Calculations on Pt substituting for Si (10-fold site) in Ta5Si3 [Fmmm] (1 in 12) with DFT-PBEsol (remark: doubtful) yield an energy of substitution of 0.3 eV.
With DFT-PBEsol, we obtain for the (001) face of roterbärite (CuPdBiSe₃) (film thickness 13.3 Å) a VBM depth below vacuum of 5.1 eV.
Calculations on As substituting for Cu in NiAs-type SnCu [P63/mmc] (25% As) with vdW-DF3-opt1 yield a D(E) averaged from about 0.4 eV below to about 0.4 eV above EF of 0.406 states/eV per atom.
With DFT (r2SCAN), we obtain for the (100) orthorhombic BaCo₂Ga₅ surface [Immm, #71] (film thickness 6.1 Å) an average nearest-neighbor distance ⟨dNN⟩ of 2.442 Å, a vertical distance between the film's topmost and bottommost nuclei of 4.967 Å and a minimum atomic pair distance r_min of 2.257 Å.